| Compound | System | Functional | Remark | new Ga-Br bond length in the product [Å] |
|---|---|---|---|---|
| bare (110) surface of In0.5Ga0.5As | etch step *GaBr2 + HBr(g) → *GaBr2-Br + H (on 1 As), where Br is shared with In (HBr splitting its H-Br bond; once the site has reacted with 2 HBr), computational cell spanning 1.46 nm² in the surface plane | r2SCAN+rVV10 | the alloy is an ordered stand-in | 2.45 |